DFT results

r²SCAN+rVV10 run on a-HfO2 with an areal fluorine density of 6.7×10¹⁴ cm⁻², ligand transfer F* + GaCl3 → Cl* + GaFCl2, which hands Cl to a top Hf atom (originally bonded to 5 F and 1 O), 1.19 nm² slab cell (remark: not checked against measurements; one patch of a glass that a learned potential made; the surface is metastable, as it has a lower form) finished: adsorption energy of the unreacted molecule (negative = exothermic) = -1.64 eV, energy of the separated products relative to the separated reactants = 0.60 eV, reaction energy before product desorption, relative to the separated reactants = -1.19 eV, energy of the desorbed gaseous product relative to its adsorbed state = 1.78 eV
r²SCAN+rVV10 run on otherwise bare InN(10-10), reaction Ga(CH3)3(g) + NH2* → NH(Ga(CH3)2)* + CH4(g) (exchange with a surface group; the two bonds swap partners) at a surface In atom, neighbouring N site occupied by H, cell area 1.61 nm² (remark: not checked against measurements; the surface rearranged as it relaxed) finished: precursor-state adsorption energy before reaction (negative = bound) = -2.03 eV, reaction energy with both reactants and products at infinite separation = -1.16 eV, reaction energy ΔE, separated reactants → adsorbed products (before desorption) = -1.26 eV, energy needed to release the adsorbed product into the gas phase = 0.10 eV
r²SCAN+rVV10 run on TiN(111) with a full monolayer of NH in the next-layer N positions, reaction N-H* + BCl3 → N-BCl2* + HCl (first ligand exchange), in-plane supercell area 0.93 nm² (remark: not checked against measurements; that state lies past the path's highest saddle) finished: precursor-state adsorption energy before reaction (negative = bound) = -1.02 eV
ωB97M-V//r²SCAN+rVV10 run on unpassivated AlN(10-10) surface, reaction MeOH → OMe* + H* (dissociative adsorption), in-plane supercell area 0.93 nm² (remark: not checked against measurements) finished: precursor-state adsorption energy before reaction (negative = bound) = -1.62 eV, energy change on going from the separated reactants to the product = -3.11 eV
rev-vdW-DF2//r²SCAN+rVV10 run on Ge(111), with one H on each top Ge atom, etch step (*Ge)GeHCl2 + H2O(g) → *GeH + GeHCl2(OH)(g) (H2O breaking the last Ge-Ge back bond), 1.25 nm² cell (remark: not checked against measurements) finished: adsorption energy of the pre-reaction complex (negative if exothermic) = -0.24 eV, E_rxn (non-interacting products minus non-interacting reactants) = 0.53 eV, energy of the adsorbed products relative to the separated reactants = 0.30 eV, energy required to desorb the volatile reaction product = 0.23 eV
HSE06-D3(BJ)//r²SCAN+rVV10 run on 4H-SiC(0001):H, one H atom per outermost Si, reaction Si-H* + AlMe3 → Si-AlMe2* + CH4 (ligand exchange on a hydrogen-ended surface), A_cell = 0.98 nm² (remark: not checked against measurements; on the hexagonally stacked one of this polytype's two terraces) finished: energy of adsorption of the unreacted species (exothermic taken as negative) = -0.53 eV, E_rxn (non-interacting reactants to non-interacting products) = -0.50 eV, ΔE (separated reactants → adsorbed products, before desorption) = -0.67 eV, energy change on desorption of the product molecule (adsorbed → gas) = 0.17 eV
rev-vdW-DF2//r²SCAN+rVV10 run on ZrO2(-111) (monoclinic phase, bare surface), ligand transfer O* + BBr3 → O-BBr2* + Br*, which hands Br to a top Zr atom (originally bonded to 6 O), 1.33 nm² slab cell (remark: not checked against measurements) finished: adsorption energy of the unreacted molecule (negative = exothermic) = -2.75 eV
RPBE//r²SCAN+rVV10 run on hydroxyl-covered β-Ga2O3(010) surface bearing 5.8 terminal and 5.8 bridging OH groups nm⁻², reaction O-GaCl2* + H2O → O-GaCl(OH)* + HCl (co-reactant's ligand exchange; following O-H* + GaCl3 → O-GaCl2* + HCl; the grafted Ga is bonded to one O and two OH of the surface), in-plane supercell area 1.37 nm² (remark: not checked against measurements) finished: precursor-state adsorption energy before reaction (negative = bound) = -0.19 eV, reaction energy with both reactants and products at infinite separation = 0.21 eV, reaction energy ΔE, separated reactants → adsorbed products (before desorption) = 0.07 eV, energy needed to release the adsorbed product into the gas phase = 0.14 eV